DFT results

When tetragonal Bi1 Cs1 Sr1 [P4/nmm] (pressurized to 2 GPa) is calculated with DFT (LDA), the hole mass (harmonic mean over directions) is 0.637 m_e.